Crystal	System	Functional	Central atom–ligand distance d(Y–H) [Å]	Bond angle ∠(H–Y–H) [degrees]
gaseous YH2⁻	singlet, anion of: yttrium dihydride	ωB97X-D3(BJ)	2.036	112